We ran PW6B95-D3(BJ)//ωB97X-D3(BJ) on the homogeneous gas reaction in which Ti(CH₃)Cl₃ and AlCl₃ swap ligands to yield TiCl₄ and Al(CH₃)Cl₂ (remark: not checked against measurements) and found that its enthalpy of reaction at 298 K is -19.1 kJ/mol.
We ran r2SCAN+rVV10 on the reaction Zn-O-H* + Sn(NMe2)4 → Zn-O-Sn(NMe2)3* + HNMe2 (next cycle's ligand exchange; following O-H* + ZnMe2 → O-ZnMe* + CH4 and then O-ZnMe* + H2O → O-Zn(OH)* + CH4; the grafted Zn is bonded to one O and one OH of the surface) on α-cristobalite SiO2(101) with 4.9 single silanols per nm² (1.63 nm² cell) (remark: this method missed its lab check on barriers; the barrier may be largely the molecule's release from another site) and found that its ΔE‡ relative to the adsorbed reactants is 0.38 eV, its energy of the activated complex with the isolated reactants taken as zero is -1.53 eV, its reverse activation energy relative to the adsorbed products is 0.48 eV and its overall kinetic barrier (largest E_later − E_earlier over all pairs of states, counting desorption) is 0.86 eV.
We ran rev-vdW-DF2 on the band of the antisymmetric Al-N stretch of NH bonded to three Al (9 modes per cell) on NH₂/H-terminated AlN(10-10) (one NH₂ on each surface Al, one H on each surface N) (cell covering 0.9 square nanometres) and found that its intensity-weighted centroid of the harmonic frequencies is 645 cm⁻¹.
When Sn solute atom in the Σ9 (114)/[1-10] symmetric tilt GB of face-centred cubic Rh (Rh substitutional site, 3.4 Å off the boundary plane, 1 solute/1.23 nm²) is calculated with r2SCAN meta-GGA (remark: this method missed its lab check), the energy of the segregated solute minus that of the solute on a substitutional site in bulk Rh is -0.11 eV.